When tetragonal AlIrRu₃Ta₃ [I4mm] is calculated with DFT-PBEsol (remark: doubtful: the cell and its end members may not have kept one structure), the ΔE_mix vs. P4/mmm Ta₃Ru₄Al and P4/mmm Ta₃Ir₄Al is 32.13 meV per atom.